## HfTiNb₂N₄ (Pmm2), +1.5% (001) biaxial strain, out-of-plane dimension fixed
PET-MAD-S 1.6 (machine-learned potential) results
energy relative to the unstrained cell: 8.818 meV/atom
mean in-plane stress, positive in tension: 8.359 GPa

## ordered AlSb₀.₂₅As₀.₇₅ (P4̄3m), under biaxial strain of +2.25% in the (001) plane
GFN1-xTB (tight binding) results
energy relative to the unstrained cell: 4.605 meV/atom
mean in-plane stress, positive in tension: 1.381 GPa